DFT results

When ordered Si2.5Ge0.5N4 (space group Pm, No. 6) (-3% biaxial strain in the (001) plane) is calculated with PBE, the computed lowest direct bandgap is 4.137 eV.
When Pb3S2Se (space group P-3m1, No. 164) (+1.6% biaxial strain in the (0001) plane) is calculated with HSE06, the computed lowest direct bandgap is 0.512 eV.
We ran HSE06@PBE on In2BrI (space group Cm) (+2% biaxial strain in the (001) plane) (remark: doubtful: the k-points may have missed a band edge, or a crossing of bands) and found that its computed lowest direct bandgap is 1.048 eV.
When ZnGa6SiN8 (space group P-42m, No. 111) (+2.4% shear strain between [110] and [001]) is calculated with HSE06@PBE, the computed lowest direct bandgap is 3.091 eV.
We ran GW (G₀W₀@PBE) on half-Heusler ScPtSb and found that its computed lowest direct bandgap is 0.925 eV.
We ran rSCAN on the lithium tantalum oxide Li5TaO5 (space group C2/m, No. 12) (+0.8% uniaxial strain along [100]) and found that its computed lowest direct bandgap is 4.381 eV.
When the lead aluminum titanium oxide PbAl2TiO6 (space group R32, No. 155) (at 6 GPa) is calculated with LDA, the computed lowest direct bandgap is 1.071 eV.
We ran PBE0 on Zn2HfTiO6 (space group C2/m) and found that its computed lowest direct bandgap is 4.930 eV.
When a sheet of Sb2S3 (+0.5% biaxial strain in its plane) is calculated with HSE06, the computed lowest direct bandgap is 1.361 eV.
We ran GW (G₀W₀@PBE) on the scandium indium aluminum nitride Sc2InAlN4 (space group P2/m, No. 10) (-0.5% biaxial strain in the (001) plane) and found that its computed lowest direct bandgap is 2.683 eV.
We ran r2SCANh on the indium gallium aluminum arsenide In2Ga3AlAs6 (space group P3m1, No. 156) and found that its computed lowest direct bandgap is 0.815 eV.
When AsB3O6 (space group C2, No. 5) is calculated with HSE06@PBE, the computed lowest direct bandgap is 6.526 eV.